DFT results

## AgSbSe(110) surface (#14)
r²SCAN+rVV10 results
γ$_{surf}$: 0.35 J/m^2